Calculated properties

clean molybdenum (110) surface, reaction WCl5 → WCl4* + Cl* (dissociative adsorption), 1.12 nm² surface cell
functional: r2SCAN+rVV10
remark: this method missed its lab check on barriers; no saddle was found
activation barrier (from the start of the path): 0.00 eV

gas-phase electron-impact dissociative ionization OsO2 + e⁻ → O⁺ + OsO + 2e⁻
functional: r2SCAN-D4//ωB97X-D3(BJ)
remark: not checked against measurements; a ground state's spin is unsure; lacks the spin-orbit correction
thermochemical threshold energy at 0 K: 20.54 eV

amorphous Si3N4 with 4.3 NH2 and 4.3 NH per nm², carrying the product of Ru(tmm)(CO)3 → Ru(tmm)(CO)2* + CO, reaction Ru(tmm)(CO)2* + H2 → Ru(tmm)(CO)2(H2) (which leaves the surface), 1.16 nm² supercell
functional: r2SCAN+rVV10
remark: one patch of a glass that a learned potential made; the slab has a lower form
Ru-H distance at the transition state (a bond that the reaction forms): 2.48 Å
Ru-N distance at the transition state (a bond that the reaction breaks): 3.01 Å
lower bound on the transition state's imaginary frequency: 70 cm-1
zero-point correction to the transition-state energy (relative to the separated reactants): 0.03 eV

gaseous FeCpCl(CO)⁺, quartet, cation of: carbonylchloro(cyclopentadienyl)iron
functional: ωB97X-D3(BJ)
zero-point energy: 2.558 eV

clean, distorted cubic TaN(100) surface, Si atom (bonded to N and 3 C) of intact adsorbed SiMe3(NMe2), 0.65 nm⁻² coverage
functional: RPBE ΔSCF on r2SCAN+rVV10 geometries
remark: its lab check passed, but had no case like this; the thin slab distorts; the surface is metastable, as it has a lower form; the slab is probably too thin, so it may be 0.4 eV off; at best metastable, as a reacted form is lower; the hole is probably overscreened in this small cell
core-level Si 2p3/2 binding energy (from the Fermi level, calibrated to one measured line): 102.38 eV

amorphous Ga2O3 (a-Ga2O3), O atom (bonded to 3 Ga; 2.19 Å from the defect) at an O vacancy holding one H (charge -1; as H on metal; the missing O was bonded to 3 Ga; nearest metals Ga at 1.1 Å, Ga at 1.6 Å, Ga at 2.5 Å, Ga at 3.1 Å and Ga at 3.4 Å)
functional: HSE06 on r2SCAN geometries
remark: such values missed their lab check; a learned potential made the glass; metals trap two of the electrons, and in HSE06 such forms are almost never as stable as charge +1
quadrupole coupling C_Q of ¹⁷O: 6.90 MHz

oxygen vacancy in TaN(001)/amorphous Al2O3/TaN(001) capacitor stack with 4.8 nm⁻² of additional oxygen, distance to the outermost electrode plane 4.1 Å, interface 1, in am-Al2O3, coordination 3 Al, sheet density 8.0×10¹³ cm⁻²
functional: r²SCAN
remark: one site in one model
number of Bader electrons that the electrode gains from the defect: 0.01
shortest distance across the vacancy, Al-Al: 3.03 Å

a free-standing (-111) film of 5 cation layers cut from monoclinic (P21/c) ZrO2, 2×1 cell, bare
functional: r2SCAN+rVV10
remark: not checked against measurements; the k-mesh can miss a band edge
electron affinity (from the bulk band edge, mean of both faces): 3.02 eV

O vacancy in a stack of amorphous Ta2O5 sandwiched between TiN(001) electrodes, distance to the outermost electrode plane 7.4 Å, interface 1, in am-Ta2O5, coordination 2 Ta, sheet density 8.6×10¹³ cm⁻²
functional: LAK
remark: one site in one model; not checked against measurements
formation energy at the electrode's Fermi level (against O2 molecules): 5.98 eV
scavenging energy to move this site's O into the electrode (negative if favourable) (on an inner site of the electrode's N, which is pushed towards the interface or into it): 6.53 eV
scavenging energy to move this site's O into the electrode (negative if favourable) (in a vacancy of N that the electrode already has): 1.36 eV
energy to move this site's O to the nearer interface (negative if favourable): 2.55 eV

CH3C(O)2CHC(CH3)O/Rh(111) adsorption system
functional: r2SCAN+rVV10//rev-vdW-DF2
remark: the same calculation in rev-vdW-DF2 missed its lab check; the slab's lower magnetic state isn't used
formation energy (against CH4(g), H2O(g) and H2(g)): 5.57 eV

low-density amorphous structure of InGaZnO4 at 4.75 grams per cubic centimetre, Ga atom (neighbours O at 1.81, 1.89 and 1.97 Å; H at 1.53 Å; nearest metal In at 3.09 Å; 1.53 Å from the defect) at interstitial H (charge -1; as H on metal; nearest metals Ga at 1.5 Å, Ga at 3.2 Å and In at 4.0 Å)
functional: HSE06 on r2SCAN geometries
remark: such values missed their lab check; a learned potential made the glass; usually not the lowest form at this charge
quadrupole coupling C_Q of ⁷¹Ga: -38.2 MHz
field-gradient asymmetry η: 0.73

MoO2Cl2 on Si(100)-(2×1) with each dimer atom capped by a single H, adsorbed as the whole molecule, 0.85 per square nanometre
functional: RPA+rSE@PBEsol//r2SCAN+rVV10
remark: not checked against measurements; at best metastable, as a reacted form is lower in r2SCAN+rVV10
adsorption energy (negative if bound): -0.52 eV